crystal; system; functional; remark; O 1s binding energy shift without final-state effects, relative to the O average in the defect-free film [eV]; initial-state chemical shift of the O 1s XPS binding energy from the same atom's defect-free value [eV]
InGaZnO₄ with an amorphous structure; "O atom (neighbours In at 2.11 Å (which has 5 O), In at 2.12 Å (5 O), In at 2.13 Å (5 O); 2.77 Å from the defect) at an O vacancy holding one H (charge +1; as H on metal; the missing O was bonded to 1 In, 1 Ga and 1 Zn; nearest metals Ga at 2.0 Å, Zn at 2.0 Å, In at 2.5 Å, Zn at 3.2 Å and In at 3.4 Å)"; r2SCAN meta-GGA; "not checked against measurements; a learned potential made the glass; without the cell's charged background, about 0.2 eV higher per unit of positive charge; with the core hole its sign may differ"; 0.18; 0.57